Calculated properties

| compound | symmetry | system | method | remark | result |
|---|---|---|---|---|---|
| gas-phase reaction [VCl4]2 → 2 VCl4 | - | - | r²SCAN-D4//PBE0-D3(BJ) | not checked against measurements; a ground state's spin is unsure; the dimer is a loose pair | ΔH_diss(298 K) 8.4 kJ/mol |
| the gas-phase ion-pair formation e⁻ + SbH2(OiPr) → SbH2⁻ + OiPr⁺ (rearranged) + e⁻ | - | - | r²SCAN-D4//ωB97X-D3(BJ) | not checked against measurements | thermochemical onset at 0 K 6.97 eV |
| surface reaction cyclo[C(CH2CH3)(O)CHCHCHCH](ads) → cyclo[C(CH2CH3)(O)CHCCHCH](ads) + H(ads) on Ir(211) | - | - | rev-vdW-DF2 | - | breaking C-H bond distance at the TS 1.59 Å; imaginary frequency of the transition state (magnitude, rigid slab) 889 1/cm; q_Bader(ads) at the TS -0.67 e; ΔE_ZPE‡ for the forward reaction -0.19 eV |
| β-trisilicon tetranitride | P63/m | antimony substitutional on silicon (SbSi), q = -1, Sb relaxed into a vacancy–Sb_i-like complex, phonon–electron scattering omitted, n_def = 1 × 10^20 cm^-3 | PBEsol (partly with r²SCAN force constants) + T-matrix and Boltzmann transport | the same calculation in r2SCAN missed its lab check on dopants that give free carriers; the defect's scattering is probably a little low; this method makes the pure crystal's conductivity far too high | mean phonon-defect scattering rate at 2 THz (force-constant perturbation only) 1.6 ns⁻¹; mean phonon-defect scattering rate at 3 THz (force-constant perturbation only) 17 ns⁻¹; mean phonon-defect scattering rate at 4 THz (force-constant perturbation only) 20 ns⁻¹; mean phonon-defect scattering rate at 6 THz (force-constant perturbation only) 170 ns⁻¹; mean phonon-defect scattering rate at 8 THz (force-constant perturbation only) 180 ns⁻¹; mean phonon-defect scattering rate at 12 THz (force-constant perturbation only) 150 ns⁻¹ |
| gas-phase dissociation EtC≡CEt → CH3CH2CCCH2CH2 + H | - | parent molecule: 3-hexyne | B2GP-PLYP-D3(BJ)//ωB97X-D3(BJ) | not checked against measurements | ΔE_diss(0 K) 4.24 eV |
| gallium mononitride | - | gallium self-interstitial (Ga_i), total magnetic moment 1 μB for q = +2 and 0 μB for q = +1 | r²SCAN | such energies were too low in their lab check | vertical emission energy for radiative electron capture at charge state +2 0.09 eV; optical ionization energy (vertical) for electron detrapping from charge +1 1.76 eV; vertical optical emission energy, defect to valence band, charge +1 before capture 0.61 eV; vertical excitation energy from the VBM to the defect level, initial charge state +2 2.27 eV |
| anatase TiO2 | - | (101) film at -0.5% biaxial strain, space group C2/m, the ideal anatase cell's axes, single domain at 0 K and fixed strain | LDA | the same calculation in r2SCAN+rVV10 missed its lab check | ⟨εs⟩ 43.7; static εr perpendicular to the film surface 52.3; εs along a 55.1; static dielectric constant along b 49.0; static dielectric constant along c 27.0 |
| amorphous In2O3 | - | In atom (bonded to 5 O; 3.76 Å from the defect) at an O vacancy holding two H (charge 0; as two H on metals; the missing O was bonded to 4 In; nearest metals In at 2.0 Å, In at 2.1 Å, In at 2.9 Å, In at 3.2 Å and In at 3.6 Å) | r²SCAN | such values missed their lab check, which had only other elements; a learned potential made the glass; the structure isn't a minimum in HSE06 | ¹¹⁵In nuclear quadrupole coupling constant (C_Q) 232 MHz; quadrupolar asymmetry parameter ηQ 0.56 |
| gas-phase reaction Si(NEtMe)(OMe)3 → SiH(OMe)3 + MeN=CHMe | - | - | CCSD(T)//PBE0-D3(BJ) | not checked against measurements | one-step enthalpic barrier at 298 K 309.0 kJ/mol |
| pristine Cu(111) | - | reaction Hf(NMe2)4 → Hf(NMe2)3* + NMe2* (Hf(NMe2)4 = tetrakis(dimethylamido)hafnium) at a full inhibitor layer of hexafluoroacetylacetone (enol) (bound by Hhfac → C5HO2F6* + ½ H2; 2.7 per nm²), less one molecule per cell,, 1.48 nm² surface unit cell, gas-phase pressure of 10 Pa | transition-state theory on r²SCAN+rVV10 | not checked against measurements; the inhibitors move aside, over an unknown barrier; with estimated vibrations | log10 of the first-order pre-exponential factor for reaction of the adsorbed species in s⁻¹ at 250 °C 9.9; log10(k/s⁻¹) from the adsorbed state at 250 °C -5.4 |
| HfO2(001) (monoclinic, clean surface) | - | ordered monolayer of the carboxylic acid C5H10O2 (R-COOH → RCOO* + H*, R = butyl, H* on a surface anion), 2.53 molecules/nm², 2 per cell | r²SCAN+rVV10 on rev-vdW-DF2 geometries | not checked against measurements; includes a rearrangement of the surface | SAM formation energy per molecule vs the unfunctionalized surface and gas-phase precursor (negative if exothermic) -3.25 eV |
| SiCH3* + H* -> CH4* + Si* step on the Ru(0001) slab | - | - | rev-vdW-DF2 | not checked against measurements | ΔEr (each adsorbed species calculated separately) 0.81 eV |
| aqueous deprotonation reaction [Cd(H2PO4)(H2O)5]⁺ → [Cd(HPO4)(H2O)5] + H⁺ | - | ligand, in any protonation state: phosphate | LC-ωPBE-D3(BJ)/SMD//B3LYP-D4 with no outer waters and a literature proton hydration energy | the same calculation in ωB97M-V/SMD missed its lab check; the method's mean absolute error on like measurements is 4.1 log units | −log₁₀ Ka (T = 25 °C) 8.2 |
| 4H-carborundum | - | tantalum at an interstitial site (Ta_i), total magnetic moment 0 μB for q = +3 and 1 μB for q = +2 | r²SCAN + one-dimensional multiphonon theory with HSE06 coupling | the repulsion is overstated; such values missed their lab check badly, and real capture can be far faster | hole-capture cross section of the +2 charge state at 300 K, direct multiphonon process 7e-21 cm² |
| amorphous form of HfF4 | - | reaction Hf* + F* + HNMe2(g) → Hf(NMe2)* + HF(g) at a top Hf atom (originally bonded to 6 F), 1.39 nm^2 surface supercell | HSE06-D3(BJ)//r²SCAN+rVV10 | not checked against measurements; one site of one small amorphous model | energy change on ligand uptake 0.72 eV |
| bare W(110) surface | - | C atom (in CO; bonded to O, and to 3 W of the surface) of the adsorbed product of the step W(CO)6 → W(CO)5* + CO*, adsorbate coverage of 0.88 per nm² | PBEsol ΔSCF on r²SCAN+rVV10 geometries | its lab check passed, but had no case like this; the product may have lower forms | carbon 1s electron binding energy below the Fermi level after calibration against a single experimental peak 284.84 eV |
| Si dangling-bond defect backed by Ge, O and Si, one each, near the interface of HfO2/SiO2 on Si0.75Ge0.25(001) strained to Si | - | 0.6 Å into the Si0.75Ge0.25 from interface 1, the upper (001) face of Si0.75Ge0.25 against SiO2, total charge 0, reaction: Si-F + H2O → Si-OH + HF | HSE | one path at one site in one model; the molecule starts bonded to another atom; not checked against measurements | initial-state energy EIS referenced to the isolated neutral passivated dangling bond and H2O(g) -1.47 eV |
| low-density amorphous structure of InGaZnO4 at 4.75 grams per cubic centimetre | - | Zn atom (bonded to 4 O; 2.46 Å from the defect) at interstitial H (charge -1; as a hydroxyl; nearest metals Ga at 2.4 Å, Zn at 2.5 Å, In at 2.5 Å, Zn at 3.0 Å and In at 3.0 Å) | r²SCAN | not checked against measurements; a learned potential made the glass; it may ionize in a larger cell; metals trap two of the electrons, and in HSE06 such forms are almost never as stable as charge +1; without the cell's charged background, about 0.2 eV higher per unit of positive charge; with the core hole its sign may differ | initial-state Zn 1s binding energy relative to the average for zinc in the defect-free film 0.12 eV; initial-state zinc 1s core-electron binding energy minus that of the same atom without the defect 0.32 eV |
| layered hexagonal (held flat) AlN with Y on 16.7% of the cation sites | - | clamped to the wurtzite phase's (0001) plane at +1% biaxial strain, one quasi-random Al40Y8N48 cell | r²SCAN+rVV10 | not checked against measurements | energy relative to the wurtzite film 336.2 meV per formula unit |
| disilicon dinitride oxide | Cmc21 | beryllium substitutional on silicon (BeSi) | r²SCAN | this charge state isn't settled | Bader charge of the Be atom in charge state +1 1.74 e |
| amorphous InGaZnO_x (In/Ga/Zn molar ratio 3/1/1) | - | In atom (bonded to 6 O at 2.07 to 2.51 Å), defect-free quenched configuration #1 | HSE06 on r²SCAN geometries | such values missed their lab check, which had only other elements; a learned potential made the glass | ¹¹⁵In nuclear quadrupole coupling constant (C_Q) -321 MHz |
| germanium | - | lattice vacancy paired with a lattice vacancy (VGe–VGe), at the measured lattice, charge -1, spin 1/2, about Cs symmetry, nucleus: Ge with 4 Ge at 2.45 to 2.50 Å, 4.48 Å from the atom with the most spin, mean of 2 alike | HSE | this charge is never the stable one; may be spin-contaminated; the isotropic part lacks core polarization | isotropic component of the germanium-73 hyperfine tensor -12.2 MHz; ⁷³Ge axial hyperfine parameter b (defined by A∥ = a + 2b) -2.24 MHz |
| layered hexagonal (held flat) AlN with Mg on 16.7% of the cation sites and Ta on 8.33% of the cation sites | - | clamped to the wurtzite phase's (0001) plane at 0% biaxial strain, one quasi-random Al36Mg8Ta4N48 cell | GGA-PBEsol | not checked against measurements | energy relative to the wurtzite film 282.5 meV per formula unit |
| pristine Mo(110) | - | MoCl5 adsorbed on a full inhibitor layer of tris(dimethylamino)(methyl)silane (bound by SiMe(NMe2)3 → SiC5H15N2* + C2H6N*; 1.3 per nm²), simulation cell cross-section 1.54 nm² | optB88-vdW//r²SCAN+rVV10 | not checked against measurements; the adsorbed precursor is ionized, so this holds only at about one per cell | energy change on adsorption of the intact molecule (negative if bound) -2.11 eV |